Formula	Space group	Case	Theory	Remark	Result
rhombohedral In3Sc3Se8Ti	R-3m	-	optB88-vdW	doubtful: it includes the strain energy of another functional's geometry	E_form -1.2 eV per atom
cubic F6In2MnZn	Fm-3m	ε_biax = +2% in the (110) plane, all other strains zero	DFT (PBEsol)	without LO-TO splitting	ω_max(Γ) 425 cm^-1
monoclinic As4CsMg3RbSi	P2	[010], [100] shear strain component = +3%	r2SCAN meta-GGA	-	static relative permittivity 12
K2CdPbO4	I-42m	-	DFT (PBEsol)	-	E_form -1.1 eV per atom
tetragonal ordered BaSe0.75Te0.25	I4/mmm	+0.5% [110] uniaxial strain	DFT (PBEsol)	-	total energy per atom referenced to zero strain 0.124 meV per atom; axial stress under uniaxial loading (tensile positive) 0.216 GPa
orthorhombic Pb4S4TeZn	Imm2	-	r²SCANh	-	calculated band-gap energy 0.7 eV
WCo3Al2	P4/mmm	+1.5% biaxial strain in the (001) plane	HSE06 hybrid DFT	-	calculated band-gap energy 0.0 eV
rhombohedral Ba2Cl6RbTl	R3	-	PET-OMAD-S (machine-learned potential)	-	Hill shear modulus 6.87 GPa; Young's modulus (Voigt–Reuss–Hill average) 18.23 GPa; elastic stiffness c11 30.88 GPa; elastic stiffness c12 19.29 GPa; elastic stiffness c13 11.82 GPa; elastic stiffness c33 19.17 GPa
monoclinic ClHK2O	P21/m	+2% [001] uniaxial strain	PBEsol+D3	-	total energy per atom referenced to zero strain 0.840 meV per atom; axial stress under uniaxial loading (tensile positive) 0.681 GPa
orthorhombic AgMg4Sc4Zn	Cmmm	-	BEEF-vdW	-	E_form -0.1 eV per atom
trigonal Ti2N (dititanium nitride)	P-3m1	-	r2SCAN meta-GGA	without LO-TO splitting	ω_max(Γ) 572 cm^-1
rhombohedral GaN4ScY2	R3m	-	TPSS	-	calculated Eg^dir 1.391 eV
monoclinic NTaV2	C2/m	-	vdW-DF3-opt1	-	volume 12 Å³/atom
tetragonal Ag2MgS4Si	I-42m	-	HSE06 hybrid DFT	-	E_form -0.7 eV per atom
Ba2CoSbO6	Fm-3m	-	DFT (PBEsol)	not the ground state	density of states N(E) averaged over approximately EF ± 0.2 eV 0.613 states/eV per atom; spin polarization near EF -81.90 %; Hill shear modulus 50.25 GPa; Young's modulus (Voigt–Reuss–Hill average) 134.8 GPa; elastic stiffness c11 166.0 GPa; elastic stiffness c12 129.2 GPa
KSnS3	P-1	-4.5% biaxial strain in the (001) plane, other dimensions held	HSE06 hybrid DFT	-	calculated band-gap energy 2.4 eV